Calculated properties

[PBE] HfZr₂Ti₂N₅ (I4/mmm, #139), (110) biaxial strain, ε = -2.4%: out-of-plane strain ε_⊥ for the (110) orientation = 1.143 %
[PBE] NaNbSe₂ (P6₃/mmc, #194), (0001) biaxial strain, ε = -1.2%: theoretical direct band gap = 1.241 eV
[PBEsol] HfVO4 (P21212): average volume per atom = 10.8 Å^3/atom
[PBEsol] Sr₂NbTiO₆ (P4/mmm, #123) (remark: doubtful: it includes the strain energy of another functional's geometry): E_f = -3.25 eV per atom
[MACE-MPA-0 (machine-learned potential)] HfW₂Mo₃C₆ (P3m1, #156): E_f = -0.11 eV per atom
[LDA] MnFePtNi (Pmmm, #47), (001) biaxial strain, ε = -2.4%: density of states within about 0.4 eV of the Fermi energy = 1.153 states/eV per atom, largest local spin magnetic moment μ_spin = 2.556 μB, E_strain = 14.95 meV per atom, ⟨σ_∥⟩ (tension positive) = -8.757 GPa
[PBEsol] Tl₂BiSbS₄ (C2/m, #12): average volume per atom = 25.5 Å^3/atom
[PET-OMat-S (machine-learned potential)] V₂WCN₂ (Amm2, #38), (001) biaxial strain, ε = +1.5%: E_strain = 9.784 meV per atom, ⟨σ_∥⟩ (tension positive) = 10.94 GPa
[LDA] In₄TeSe₂S, ultrathin sheet: reciprocal of the direction-averaged inverse hole effective mass = 0.252 m_0
[PBEsol] PtCuAl (I4mm), at 6 GPa: volumetric change = -3.173 %
[LDA] ZrGeO4 (I-4m2), +4.5% biaxial strain in the (110) plane: static dielectric constant ε_0 = 12.6
[PBE] Ti₆Fe₇Al₁₆ (Immm, #71): E_f = -0.37 eV per atom
[LDA] Ga3AlP4 (P3m1), +2% uniaxial strain along [0001]: average volume per atom = 20.3 Å^3/atom
[PBE] ZrCrCo (Amm2, #38): largest local spin magnetic moment μ_spin = 0.450 μB
[MACE-MPA-0 (machine-learned potential)] AgCu2Sn (P3m1): softest optical mode frequency at q = 0 (negative if unstable) = 46.53 cm^-1
[HSEsol] LuSi2TaO8 (I-4m2): theoretical direct band gap = 5.401 eV
[r2SCAN] Nb3WO8 (Cmmm), +2% biaxial strain in the (010) plane: lattice parameter a = 7.126 Å, b = 6.963 Å, unit cell dimension c = 5.812 Å, D_calc = 6.801 g/cc, mean distance to the closest neighbouring atom = 2.018 Å, shortest Nb–X distance (X in the first shell) = 2.025 Å
[LDA] Sc₃AlN₄ (C2/m, #12), (001) biaxial strain, ε = -2.4%: average volume per atom = 9.9 Å^3/atom
[rSCAN] PbSiC2 (Pmm2) (remark: doubtful: it includes the strain energy of another functional's geometry): E_f = 0.88 eV per atom
[PET-OMAD-S (machine-learned potential)] YInGaN₃ (Imm2, #44): E_f = -0.56 eV per atom
[PET-OMAD-S (machine-learned potential)] SnO, ultrathin sheet (remark: without LO-TO splitting): highest-frequency Γ mode without LO–TO splitting = 468 cm^-1
[PBE] FeNi₂Ge (P4/mmm, #123), (001) biaxial strain, ε = +2% (remark: not the ground state): density of states within about 0.2 eV of the Fermi energy = 0.842 states/eV per atom, average Fermi velocity = 2.166 10⁵ m/s, spin polarisation of the electronic states near the Fermi level = -50.30 %, largest local spin magnetic moment μ_spin = 2.281 μB, E_strain = 7.196 meV per atom, ⟨σ_∥⟩ (tension positive) = 4.733 GPa
[PBE] Sn₄Ge₃ (C2/m, #12), P = 6 GPa: lattice parameter a = 13.00 Å, b = 4.223 Å, unit cell dimension c = 6.679 Å, D_calc = 7.113 g/cc, mean distance to the closest neighbouring atom = 2.825 Å, shortest Ge–X distance (X in the first shell) = 2.724 Å
[PET-OMat-S (machine-learned potential)] Nb₂MoRu₉ (P4/mmm, #123), (110) biaxial strain, ε = -3%: E_strain = 44.55 meV per atom, ⟨σ_∥⟩ (tension positive) = -16.97 GPa